Y₄RhIn₁₂ (space group Im3̄m) | r2SCAN | average QTAIM atomic volume of Y 17.8 Å^3 | average QTAIM atomic volume of Rh 21.8 Å^3 | average QTAIM atomic volume of In 26.1 Å^3
CeP₂O₆F₂ (space group P3̄m1) | r²SCAN+rVV10 shifted to the HSE06 gap | refractive index in the long-wavelength limit 1.75 | ion-clamped dielectric constant 3.05 | n at 589 nm 1.81 | Δn(λ → ∞) 0.142 | birefringence at a wavelength of 589 nm 0.177 | Abbe coefficient 13
BaNi₂Sn₂O₇ (space group I4/mmm) | r²SCAN+U | first-order pressure coefficient of the electronic gap 57.4 meV/GPa | calculated ∂Eg/∂(ln V) -9.50 eV | calculated derivative of the smallest direct gap with respect to ln V -9.50 eV | logarithmic volume derivative of the magnetic moment 0.08 | bulk modulus under hydrostatic loading 165 GPa
Ti₅TaRu₆ (space group Immm) | r2SCAN | mean Bader effective charge QB of Ti 1.45 e | mean Bader effective charge QB of Ta 1.20 e | mean Bader effective charge QB of Ru -1.41 e